Simulation summary

Na4Li3Ag2Mg3Te8 (P1) by r2SCAN => bulk elastic modulus 23 GPa
Rb2Bi6O3S6Cl2 (P-1) by r2SCAN+rVV10 => ΔE_f -1.05 eV per atom
C14 Co₂Mg by r2SCAN => ΔE_f 0.02 eV per atom
orthorhombic Au₂Cs₂Pt (Cmce) by r2SCAN+rVV10 => ΔE_f -0.27 eV per atom